Computed values

r2SCAN gives Zn2CaSr (R3m, no. 160) an average net Bader charge per Sr atom of 1.13 e, an average net Bader charge per Ca atom of 0.95 e and an average net Bader charge per Zn atom of -1.04 e.

r2SCAN gives MoFeNiRh (I-4m2) an average net Bader charge per Mo atom of 0.70 e, an average net Bader charge per Fe atom of 0.32 e, an average net Bader charge per Ni atom of -0.28 e and an average net Bader charge per Rh atom of -0.75 e.

r2SCAN gives Sr6Au2P (Pnnm) an average net Bader charge per Sr atom of 1.13 e, an average net Bader charge per Au atom of -2.30 e and an average net Bader charge per P atom of -2.19 e.

r2SCAN predicts that TiAlTlO4 (Imm2, no. 44) has an average net Bader charge per Tl atom of 0.79 e, an average net Bader charge per Al atom of 2.57 e, an average net Bader charge per Ti atom of 2.27 e and an average net Bader charge per O atom of -1.41 e.

r²SCAN+rVV10 predicts that BiRbSiS4 (P2_1/c, no. 14) has an average net Bader charge per Rb atom of 0.84 e, an average net Bader charge per Bi atom of 1.44 e, an average net Bader charge per Si atom of 2.70 e and an average net Bader charge per S atom of -1.25 e.

r2SCAN predicts that CaSr2Ba (F-43m, no. 216) has an average net Bader charge per Ba atom of 0.53 e, an average net Bader charge per Sr atom of 0.42 e and an average net Bader charge per Ca atom of -1.36 e.

r2SCAN predicts that MnCu2GeTe2S2 (C2, no. 5) has an average net Bader charge per Cu atom of 0.40 e, an average net Bader charge per Mn atom of 1.09 e, an average net Bader charge per Ge atom of 0.85 e, an average net Bader charge per Te atom of -0.45 e and an average net Bader charge per S atom of -0.92 e.

r2SCAN gives AlRh2Y6 (Immm, no. 71) an average net Bader charge per Y atom of 1.16 e, an average net Bader charge per Rh atom of -2.37 e and an average net Bader charge per Al atom of -2.22 e.